crystal; system; functional; core-level Ru 3d5/2 binding energy (from the Fermi level, calibrated to one measured line) [eV]; core-level Ru 3d5/2 binding-energy shift (relative to the substrate's own line) [eV]
Ru(0001) slab with an ordered (2×2) overlayer of O adatoms in threefold hcp positions (¼ monolayer); "surface Ru atom (bonded to 9 Ru, and to O of the adsorbate; 1.2 Å below the adsorbate-free surface's top heavy atom) beside intact adsorbed iPrOH, θ = 0.99 nm⁻²"; PBEsol ΔSCF on r2SCAN+rVV10 geometries; 279.77; -0.23